Simulation summary

* monoclinic HfO2 (space group P21/c), hafnium-site silicon adjacent to hafnium-site tungsten, charge -1, spin 1/2, about C1 symmetry, nucleus: Hf with 7 O at 2.05 to 2.26 Å, 3.37 Å from the atom with the most spin: PBEsol on HSE06 geometries (remark: hardly checked against measurements for such a metal; may be spin-contaminated; the isotropic part lacks core polarization) ¹⁷⁷Hf isotropic hyperfine parameter a_iso 30.2 MHz, ¹⁷⁷Hf dipolar HFC A_dip (A∥ = A_iso + 2A_dip) -0.81 MHz